At the MS0 level, the (10-11) surface plane of yttrium sesquiselenide (Y2Se3) (R-3c, no. 167) (thickness t = 5.9 Å) shows an ionisation energy of 5.38 eV. At the HSEsol+SOC level, the (100) surface plane of Pb3S2Se (Immm, no. 71) (thickness t = 10.5 Å) shows an ionisation energy of 4.77 eV. At the vdW-DF3-opt1 level, the (001) surface of ZnWO4 (P21/c) (10.3 Å film) shows an ionisation energy of 7.45 eV. According to LDA, a 2D sheet of PoHgSe2 (C2/m, no. 12) (2 monolayers) has an ionisation energy of 5.10 eV.